Simulation summary

| Compound | Case | Functional | Remark | Result |
|---|---|---|---|---|
| amorphous Al₂O₃ with 7.2×10¹⁴ OH/cm² | reaction O-H* + MoCl5 → O-MoCl4* + HCl at a full inhibitor layer of trichloro(propyl)silane (bound by Si(nPr)Cl3 + H* → SiC3H7Cl2* + HCl; 2.7 per nm²), 1.11 nm² cell, gas at 10 Pa | transition-state theory on r2SCAN+rVV10 | not checked against measurements; one patch of a glass that a learned potential made; the slab has a lower form; with estimated vibrations | Arrhenius activation energy of the reaction from the adsorbed state (400 °C) 1.26 eV; log10 of the prefactor of the reaction from the adsorbed state in s⁻¹ (400 °C) 11.8; log10 of the rate constant of the reaction from the adsorbed state in s⁻¹ (400 °C) 2.4; log10 of the reverse rate constant in s⁻¹ (400 °C) 10.9; log10 of the reaction probability per collision (400 °C) -9.0 |
| amorphous SiO₂ with 4.1×10¹⁴ OH/cm² | reaction CH3O3S* + H2O → MeSO3H + OH* at a full inhibitor layer of methanesulfonic acid (bound by MeSO3H + OH* → CH3SO3* + H2O; 3.4 per nm²), 1.45 nm² cell, gas at 10 Pa | transition-state theory on optB88-vdW//r2SCAN+rVV10 | r2SCAN+rVV10 missed its lab check on layers' densities and losses; one patch of a glass that a learned potential made; the slab has a lower form | Arrhenius activation energy of the reaction from the adsorbed state (250 °C) 0.93 eV; log10 of the rate constant of the reaction from the adsorbed state in s⁻¹ (250 °C) 1.7; log10 of the reverse rate constant in s⁻¹ (250 °C) 6.1; Arrhenius activation energy of desorption of the gaseous product (250 °C) 0.73 eV; log10 of the rate constant of desorption of the gaseous product in s⁻¹ (250 °C) 10.7; log10 of the reaction probability per collision (250 °C) -8.6 |
| clean TiN(100) surface | reaction [C2H6N]* + Ru(dmbd)(CO)3 → [C2H6N]Ru(dmbd)(CO)2* + CO (Ru(dmbd)(CO)3 = tricarbonyl(2,3-dimethylbutadiene)ruthenium) at a full inhibitor layer of bis(dimethylamino)dimethylsilane (bound by SiMe2(NMe2)2 → SiC4H12N* + C2H6N*; 1.1 per nm²), less one molecule per cell,, 1.78 nm² cell, gas at 10 Pa | transition-state theory on optB88-vdW//r2SCAN+rVV10 | not checked against measurements; a lower path may exist; from a constrained structure, not a true saddle; with estimated vibrations | Arrhenius activation energy of the reaction from the adsorbed state (250 °C) 2.91 eV; log10 of the rate constant of the reaction from the adsorbed state in s⁻¹ (250 °C) -15.0; log10 of the reverse rate constant in s⁻¹ (250 °C) 4.6; log10 of the reaction probability per collision (250 °C) -20.9 |
| bare Cu(111) | reaction Ru(tmm)(CO)3 → Ru(tmm)(CO)2* + CO* (Ru(tmm)(CO)3 = tricarbonyl(trimethylenemethane)ruthenium) at a full inhibitor layer of acetylacetone (enol) (bound by Hacac → C5H7O2* + ½ H2; 2.7 per nm²), 1.48 nm² cell, gas at 10 Pa | transition-state theory on rev-vdW-DF2//r2SCAN+rVV10 | not checked against measurements; from a constrained structure, not a true saddle; the inhibitors move aside, over an unknown barrier; the top may be a constrained point on the way into the layer; with estimated vibrations | Arrhenius activation energy of the reaction from the adsorbed state (250 °C) 1.07 eV; log10 of the rate constant of the reaction from the adsorbed state in s⁻¹ (250 °C) 1.8; log10 of the reverse rate constant in s⁻¹ (250 °C) 1.3; log10 of the forward rate per site in s⁻¹, ignoring the reverse reaction (250 °C) -9.7 |